Computed values

compound	theory	remark	result
dissociation step *Ni(PF<sub>3</sub>)<sub>4</sub> → *Ni(PF<sub>3</sub>)<sub>3</sub> + *PF<sub>3</sub> on the (111) facet of NiSi terminated by both Ni and Si	harmonic transition-state theory on r2SCAN+rVV10//rev-vdW-DF2	the same calculation in rev-vdW-DF2 missed its lab check on barriers	decadic logarithm of the forward rate coefficient in s⁻¹ at 200 °C 1.8; decadic logarithm of the forward rate coefficient in s⁻¹ at 300 °C 3.5; decadic logarithm of the forward rate coefficient in s⁻¹ at 400 °C 4.7; log10 k<sub>b</sub> (s⁻¹ per site, unit coverages) at 300 °C -8.3; log10 of the reactive uptake coefficient per gas-surface collision at T = 300 °C -9.0
H<sub>2</sub>O* + Cl* → HCl* + OH* on Si-terminated CoSi<sub>2</sub>(111)	harmonic transition-state theory on optB88-vdW//rev-vdW-DF2	the same calculation in rev-vdW-DF2 missed its lab check on barriers; a lower minimum lies just before the saddle; no saddle was found on the path	log10 of the forward rate constant in s⁻¹ at 200 °C, per site at unit coverages 12.5; log10 of the forward rate constant in s⁻¹ at 300 °C, per site at unit coverages 12.9; log10 of the forward rate constant in s⁻¹ at 400 °C, per site at unit coverages 13.1
dissociation of adsorbed CH<sub>2</sub>CHCHCCH<sub>2</sub> into adsorbed CH<sub>2</sub>CCHCCH<sub>2</sub> and H on Mo(111)	harmonic transition-state theory on r2SCAN+rVV10//rev-vdW-DF2	the same calculation in rev-vdW-DF2 missed its lab check on barriers	decadic logarithm of the forward rate coefficient in s⁻¹ at 200 °C 9.4; decadic logarithm of the forward rate coefficient in s⁻¹ at 300 °C 10.0; decadic logarithm of the forward rate coefficient in s⁻¹ at 400 °C 10.5; log10 k<sub>b</sub> (s⁻¹ per site, unit coverages) at 300 °C 6.8; log10 of the reactive uptake coefficient per gas-surface collision at T = 300 °C 0.0
dissociation of adsorbed SiHF<sub>3</sub> into adsorbed SiF<sub>3</sub> and H on Rh(111)	harmonic transition-state theory on RPBE//rev-vdW-DF2	it probably has a faster way to split; no saddle was found on the path; the reactant is unbound in this method, so this means little	decadic logarithm of the forward rate coefficient in s⁻¹ at 200 °C 13.0; decadic logarithm of the forward rate coefficient in s⁻¹ at 300 °C 13.1; decadic logarithm of the forward rate coefficient in s⁻¹ at 400 °C 13.1